[rev-vdW-DF2] the reaction Ti(N(CH3)2)2* → Ti(CH3NCH2)(N(CH3)2)* + H* on Si-terminated C54-TiSi2(111) (remark: this method puts whole depositions too far uphill): energy of reaction with all species adsorbed separately = 0.29 eV
[HSE06-D3(BJ)//r2SCAN+rVV10] SiO2(0001) (α-quartz, 9.7 geminal SiOH/nm²), etch step (*O)2SiF(OH) + HF(g) + NH3(g) → (*O)2SiF2 + H2O(g) + NH3(g) (HF replacing OH, with NH3 as the proton's relay), supercell cross-section 1.44 nm² (remark: not checked against measurements): reaction energy from separated reactants to separated products = 0.12 eV, reaction energy from separated reactants to adsorbed products = -0.64 eV, product desorption energy (total for both gas molecules) = 0.76 eV
[r2SCAN+rVV10//rev-vdW-DF2] step in which adsorbed CHCHCHCHCHO and adsorbed O react to give adsorbed CHCHCCHCHO and adsorbed OH on Cu(111) (remark: not checked against measurements): energy of reaction with all species adsorbed separately = -0.18 eV
[HSE06-D3(BJ)//r2SCAN+rVV10 with a ωB97M-V cluster correction] otherwise hydrogen-covered silicon (001)-(2×1) surface with a germanium top layer, reaction SnH2* → Sn* + H2(g) (elimination from an adsorbed fragment; the group's H leaves with one of its own H atoms) bridging neighbouring atoms of two dimers in one row (Ge and Ge), periodic surface cell, 2.36 nm² (remark: not checked against measurements): reaction energy with products at infinite separation = 0.58 eV, ΔE_rxn (adsorbed products, before desorption) = 0.44 eV, energy required to desorb the gaseous product = 0.14 eV
[rev-vdW-DF2] reaction COH* → OH* + C* on Mo/Si-terminated tetragonal MoSi2(110) (remark: not checked against measurements): energy of reaction with all species adsorbed separately = -0.74 eV
[r2SCAN+rVV10//rev-vdW-DF2] CH2CH* → CH2* + CH* on Ni-terminated δ-Ni2Si(100) (b < a < c) (remark: not checked against measurements): energy of reaction with all species adsorbed separately = 0.75 eV
[RPBE//rev-vdW-DF2] NH2N(a) → NHN(a) + H(a) on the Ru(10-11) facet (remark: not checked against measurements): energy of reaction with all species adsorbed separately = -0.55 eV
[RPBE//r2SCAN+rVV10] bare WC(0001), ending in W, reaction SiMe3(NMe2) → C5H14NSi* + H* (by C-H scission; SiMe3(NMe2) = (dimethylamino)trimethylsilane), simulation cell cross-section 0.88 nm² (remark: not checked against measurements): annealed-surface reaction energy, separated reactants to adsorbed products = -0.73 eV
[rev-vdW-DF2//r2SCAN+rVV10] 4H-SiC(000-1) with single-bilayer steps and hydrogen passivation everywhere but the reaction site, reaction H(g) + NH2* → NH* + H2(g) (abstraction by a radical) at a surface Si atom at a step's edge, Si-H at a neighbouring site, 2.62 nm² periodic surface cell (remark: not checked against measurements): reaction energy from separated reactants to separated products = 0.05 eV
[rev-vdW-DF2//r2SCAN+rVV10] bare Mo(110) slab, reaction [C4H9S]* + InMe3 → Me* + [C4H9S]InMe2* (InMe3 = trimethylindium) at a full inhibitor layer of butanethiol (bound by BuSH → C4H9S* + ½ H2; 5.9 per nm²), less one molecule per cell,, simulation cell cross-section 1.54 nm² (remark: not checked against measurements; other bonds change too): ΔE_rxn (separated reactants → adsorbed products) = -0.60 eV
[optB88-vdW//r2SCAN+rVV10] bare W(110) slab, reaction Hf(NMe2)4 → C8H23HfN4* + H* (by C-H scission; Hf(NMe2)4 = tetrakis(dimethylamido)hafnium) at a full inhibitor layer of methanethiol (bound by MeSH → CH3S* + ½ H2; 8.1 per nm²), simulation cell cross-section 1.48 nm² (remark: not checked against measurements; a product has no bond to the surface, and might desorb): ΔE_rxn (separated reactants → adsorbed products) = 1.12 eV
[rev-vdW-DF2] the reaction SiH2Cl2* → SiHCl2* + H* on Si-terminated CoSi2(111) (remark: not checked against measurements): energy of reaction with all species adsorbed separately = -1.04 eV
[RPBE//rev-vdW-DF2] H-transfer step NH3(ad) + hfac(ad) → NH2(ad) + hfacH(ad) on the (211) facet of Ir, Hhfac: hexafluoroacetylacetone (enol), hfac: hexafluoroacetylacetonate (remark: not checked against measurements): energy of reaction with all species adsorbed separately = 0.01 eV
[optB88-vdW//rev-vdW-DF2] the reaction Ni(Me-amd)2* + H* → Ni(Me-amd)* + HMe-amd* on Si-terminated NiSi2(111), HMe-amd: N,N'-dimethylacetamidine, Me-amd: N,N'-dimethylacetamidinate (remark: this method puts whole depositions too far uphill): energy of reaction with all species adsorbed separately = -0.56 eV
[RPBE//rev-vdW-DF2] CH2OH(ads) → HCHO(ads) + H(ads) on Al3Sc(111) with mixed Al/Sc termination (remark: not checked against measurements): energy of reaction with all species adsorbed separately = -0.92 eV
[RPBE//rev-vdW-DF2] the reaction Al(CH3)2* + TaF5* → Al(CH3)2F* + TaF4* on Al-terminated Al3Ta(110) (remark: this method puts whole depositions too far uphill): energy of reaction with all species adsorbed separately = -0.82 eV